Calculated properties

## RuB2 (space group Pmmn), +0.5% biaxial strain in the (100) plane
r2SCAN results
remark: without LO-TO splitting
top zone-centre optical mode: 829 cm^-1

## Sr₂Ta₂O₇ (strontium pyrotantalate) (space group Cmcm), +2.25% [100]/[001] shear strain
r2SCAN results
remark: without LO-TO splitting
top zone-centre optical mode: 878 cm^-1

## Mn₂PtSn (space group F-43m)
r2SCAN results
remark: not the ground state; without LO-TO splitting
top zone-centre optical mode: 207 cm^-1

## PdGa (space group Pm-3m)
AM05 results
remark: without LO-TO splitting
top zone-centre optical mode: 160 cm^-1

## Al (aluminum) (space group R-3m)
r2SCAN results
remark: without LO-TO splitting
top zone-centre optical mode: 431 cm^-1

## InGa₅PBi₅ (space group P3m1)
PBEsol results
remark: without LO-TO splitting
top zone-centre optical mode: 317 cm^-1

## NbIrZn (space group P-6m2)
LDA results
remark: without LO-TO splitting
top zone-centre optical mode: 270 cm^-1

## ThCdNAs (space group R-3m), +1.5% uniaxial strain along [11-20]
HSE06 results
remark: without LO-TO splitting
top zone-centre optical mode: 557 cm^-1

## GaAl₃B₂As₆ (space group P3m1)
r2SCAN results
remark: without LO-TO splitting
top zone-centre optical mode: 662 cm^-1

## Ta₄Mo (space group C2/m)
PET-OMAD-S (machine-learned potential) results
remark: without LO-TO splitting
top zone-centre optical mode: 192 cm^-1

## FrK₂F₃ (space group P-3m1), +2.4% axial strain along [0001] at fixed cross-section
SG4 results
remark: without LO-TO splitting
top zone-centre optical mode: 257 cm^-1

## Rb₂LiInBr₂Cl₄ (space group P-1)
MACE-MPA-0 (machine-learned potential) results
remark: without LO-TO splitting
top zone-centre optical mode: 313 cm^-1

## BaSrAuSb (space group F-43m)
LDA results
remark: without LO-TO splitting
top zone-centre optical mode: 117 cm^-1

## CsScS₂ (space group R-3m)
r2SCAN results
remark: without LO-TO splitting
top zone-centre optical mode: 322 cm^-1

## Zr₃PtCu₂Zn₃ (space group P-62m)
r2SCAN results
remark: doubtful: it relaxed to a cell whose proportions differ from the given one's by over 8%; without LO-TO splitting
top zone-centre optical mode: 214 cm^-1

## Fe2CoPb (space group F-43m)
PBEsol results
remark: without LO-TO splitting
top zone-centre optical mode: 220 cm^-1